Calculated properties

Crystal & Space group & System & Theory & Remark & Result \\
\hline
ordered Zn0.8Hg0.2Te & No. 160 & - & PBEsol & - & cell volume per atom 29.2 Å3/atom \\
La1 Se2 & No. 71 & (010) in-plane biaxial strain of +2.25% & r2SCAN0+SOC & - & cell volume per atom 30.6 Å3/atom \\
Ti3C2N & I4/mmm & - & r2SCAN-L & - & cell volume per atom 9.9 Å3/atom \\
Ag2 Al2 S1 Se3 & No. 5 & - & r²SCAN & - & lowest q = 0 optical phonon frequency ν_opt (minus sign if imaginary) 26.26 cm⁻¹; mean electronic dielectric constant ε_∞ 5.898; long-wavelength index of refraction (isotropic average) 2.429 \\
Al6 Cu2 Nb3 Ti1 & No. 160 & - & HSE06 & - & cell volume per atom 15.1 Å3/atom \\
C4 Cs2 K1 Pt2 Rb1 & No. 8 & (010) in-plane biaxial strain of -3% & HSE06 & - & theoretical E_gap 1.62 eV \\
AgZnVO4 & I-4 & - & LDA & without LO-TO splitting & maximum zone-center phonon frequency (no LO-TO splitting) 846 cm⁻¹ \\
C1 Ge1 Si1 Sn1 & No. 9 & pressurized to 5 GPa & PBEsol & without LO-TO splitting & maximum zone-center phonon frequency (no LO-TO splitting) 791 cm⁻¹ \\
La1 O1 Y3 & No. 123 & - & HSE06 & - & polycrystalline shear wave velocity 2.422 km/s; Debye temperature (elastic) 271.6 K \\
Cl2 Cs4 I3 Tl1 & No. 1 & - & HISS+SOC & doubtful: it includes the strain energy of another functional's geometry & formation energy referenced to the I4 phases of Cs4TlCl5 and Cs4TlI5 12.67 meV/atom \\
Mo1 Ta1 W2 & No. 216 & - & PET-OMAD-S (machine-learned potential) & without LO-TO splitting & maximum zone-center phonon frequency (no LO-TO splitting) 222 cm⁻¹ \\
As5 P3 & No. 156 & +3% [11-20] uniaxial strain, lateral dimensions fixed & r2SCAN+D3(BJ) & - & ⟨d_NN⟩ 2.389 Å; shortest center-to-vertex distance in the As coordination polyhedron 2.368 Å; longest As bond length in the first coordination shell 2.494 Å \\
Cu6 In2 Rh3 Sn1 & No. 12 & - & optPBE-vdW & - & formation energy from the elements -0.14 eV per atom \\
Co2 P1 Si1 Y1 & No. 107 & - & HSE06 & - & density of electronic states g(E) within roughly 0.2 eV on either side of the Fermi level 0.289 states/eV per atom; electron spin polarization in an energy window around E_F 0.73 %; largest local spin magnetic moment μ_spin 0.970 μ_B \\
Hf2 N6 Ti3 Zr1 & No. 12 & [100] axis strained uniaxially by -1.6% & rev-vdW-DF2 & - & density of electronic states g(E) within roughly 0.4 eV on either side of the Fermi level 0.394 states/eV per atom \\
MgLu3O & Pm-3m & - & MACE-MPA-0 (machine-learned potential) & - & incompressibility 81 GPa \\